## gaseous SnCl3(NMe2), name: trichloro(dimethylamido)tin
binary-encounter-Bethe (BEB) theory on G0W0 levels//ωB97X-D3(BJ) results
remark: not checked against measurements
electron energy at the ionization cross section maximum: 70 eV

## gaseous S(OEt)2, name: diethoxosulfur
binary-encounter-Bethe (BEB) theory on G0W0 levels//ωB97X-D3(BJ) results
remark: not checked against measurements
electron energy at the ionization cross section maximum: 77 eV

## gaseous SiFBrI2, name: bromofluorodiiodosilane
binary-encounter-Bethe (BEB) theory on G0W0 levels//ωB97X-D3(BJ) results
remark: not checked against measurements
electron energy at the ionization cross section maximum: 62 eV

## gaseous Al(NH2), name: amidoaluminium
binary-encounter-Bethe (BEB) theory on G0W0 levels//ωB97X-D3(BJ) results
remark: not checked against measurements
electron energy at the ionization cross section maximum: 57 eV

## gaseous AsH(iPr), name: hydrido(isopropyl)arsenic
binary-encounter-Bethe (BEB) theory on G0W0 levels//ωB97X-D3(BJ) results
remark: not checked against measurements
electron energy at the ionization cross section maximum: 66 eV

## gaseous AlCl(NEt2), name: chloro(diethylamido)aluminium
binary-encounter-Bethe (BEB) theory on G0W0 levels//ωB97X-D3(BJ) results
remark: not checked against measurements
electron energy at the ionization cross section maximum: 68 eV

## gaseous Mg(iPr)2, name: diisopropylmagnesium
binary-encounter-Bethe (BEB) theory on G0W0 levels//ωB97X-D3(BJ) results
remark: not checked against measurements
electron energy at the ionization cross section maximum: 66 eV

## gaseous Si(CF3), name: (trifluoromethyl)silicon
binary-encounter-Bethe (BEB) theory on G0W0 levels//ωB97X-D3(BJ) results
remark: not checked against measurements
electron energy at the ionization cross section maximum: 91 eV

## gaseous AlH3(C2H4), name: (ethylene)trihydridoaluminium
binary-encounter-Bethe (BEB) theory on G0W0 levels//ωB97X-D3(BJ) results
remark: not checked against measurements
electron energy at the ionization cross section maximum: 63 eV

## gaseous SiF(OH)2, name: fluorodihydroxosilicon
binary-encounter-Bethe (BEB) theory on G0W0 levels//ωB97X-D3(BJ) results
remark: not checked against measurements
electron energy at the ionization cross section maximum: 92 eV

## gaseous SbH2(SH), name: dihydrido(sulfanyl)antimony
binary-encounter-Bethe (BEB) theory on G0W0 levels//ωB97X-D3(BJ) results
remark: not checked against measurements
electron energy at the ionization cross section maximum: 56 eV

## gaseous Sn(Me-amd)2, name: bis(N,N'-dimethylacetamidinato)tin
binary-encounter-Bethe (BEB) theory on Hartree-Fock orbitals with an ωB97M-V threshold results
remark: not checked against measurements
electron energy at the ionization cross section maximum: 73 eV

## gaseous SiMe(OEt)3, name: triethoxy(methyl)silane
binary-encounter-Bethe (BEB) theory on G0W0 levels//ωB97X-D3(BJ) results
remark: not checked against measurements
electron energy at the ionization cross section maximum: 78 eV

## gaseous SiCl3(OH), name: trichloro(hydroxy)silane
binary-encounter-Bethe (BEB) theory on G0W0 levels//ωB97X-D3(BJ) results
remark: not checked against measurements
electron energy at the ionization cross section maximum: 74 eV

## gaseous BrF3, name: bromine trifluoride
binary-encounter-Bethe (BEB) theory on G0W0 levels//ωB97X-D3(BJ) results
remark: not checked against measurements
electron energy at the ionization cross section maximum: 105 eV

## gaseous GaEt, name: ethylgallium
binary-encounter-Bethe (BEB) theory on G0W0 levels//ωB97X-D3(BJ) results
remark: not checked against measurements
electron energy at the ionization cross section maximum: 68 eV

## gaseous SiH(OH)2, name: hydridodihydroxosilicon
binary-encounter-Bethe (BEB) theory on G0W0 levels//ωB97X-D3(BJ) results
remark: not checked against measurements
electron energy at the ionization cross section maximum: 80 eV

## gaseous BH3(AsH3), name: (arsine)trihydridoboron
binary-encounter-Bethe (BEB) theory on G0W0 levels//ωB97X-D3(BJ) results
remark: not checked against measurements
electron energy at the ionization cross section maximum: 61 eV

## gaseous SbCl2, name: antimony dichloride
binary-encounter-Bethe (BEB) theory on G0W0 levels//ωB97X-D3(BJ) results
remark: not checked against measurements
electron energy at the ionization cross section maximum: 61 eV

## gaseous As(NH2)3, name: triaminoarsine
binary-encounter-Bethe (BEB) theory on G0W0 levels//ωB97X-D3(BJ) results
remark: not checked against measurements
electron energy at the ionization cross section maximum: 72 eV

## gaseous InMe2(iPr-amd), name: (N,N'-diisopropylacetamidinato)dimethylindium
binary-encounter-Bethe (BEB) theory on Hartree-Fock orbitals with an ωB97M-V threshold results
remark: not checked against measurements
electron energy at the ionization cross section maximum: 76 eV

## gaseous PHEt, name: ethylhydridophosphorus
binary-encounter-Bethe (BEB) theory on G0W0 levels//ωB97X-D3(BJ) results
remark: not checked against measurements
electron energy at the ionization cross section maximum: 65 eV

## gaseous SbCl2(NiPr2), name: dichloro(diisopropylamido)antimony
binary-encounter-Bethe (BEB) theory on Hartree-Fock orbitals with an ωB97M-V threshold results
remark: not checked against measurements
electron energy at the ionization cross section maximum: 72 eV

## gaseous SiHClI, name: chloroiodosilyl radical
binary-encounter-Bethe (BEB) theory on G0W0 levels//ωB97X-D3(BJ) results
remark: not checked against measurements
electron energy at the ionization cross section maximum: 58 eV

## gaseous InEtCl, name: chloro(ethyl)indium
binary-encounter-Bethe (BEB) theory on G0W0 levels//ωB97X-D3(BJ) results
remark: not checked against measurements
electron energy at the ionization cross section maximum: 70 eV

## gaseous InH2(hmds), name: (bis(trimethylsilyl)amido)dihydridoindium
binary-encounter-Bethe (BEB) theory on G0W0 levels//ωB97X-D3(BJ) results
remark: not checked against measurements
electron energy at the ionization cross section maximum: 70 eV

## gaseous PBr, name: phosphorus monobromide
binary-encounter-Bethe (BEB) theory on G0W0 levels//ωB97X-D3(BJ) results
remark: not checked against measurements
electron energy at the ionization cross section maximum: 58 eV

## gaseous AsH, name: arsenic monohydride
binary-encounter-Bethe (BEB) theory on G0W0 levels//ωB97X-D3(BJ) results
remark: not checked against measurements
electron energy at the ionization cross section maximum: 52 eV

## gaseous SiMe2F2, name: difluorodimethylsilane
binary-encounter-Bethe (BEB) theory on G0W0 levels//ωB97X-D3(BJ) results
remark: not checked against measurements
electron energy at the ionization cross section maximum: 88 eV

## gaseous SnBr3I, name: tribromoiodotin
binary-encounter-Bethe (BEB) theory on G0W0 levels//ωB97X-D3(BJ) results
remark: not checked against measurements
electron energy at the ionization cross section maximum: 58 eV

## gaseous Si(nPr), name: propylsilicon
binary-encounter-Bethe (BEB) theory on G0W0 levels//ωB97X-D3(BJ) results
remark: not checked against measurements
electron energy at the ionization cross section maximum: 63 eV

## gaseous SiF3(Me-amd), name: (N,N'-dimethylacetamidinato)trifluorosilane
binary-encounter-Bethe (BEB) theory on G0W0 levels//ωB97X-D3(BJ) results
remark: not checked against measurements
electron energy at the ionization cross section maximum: 89 eV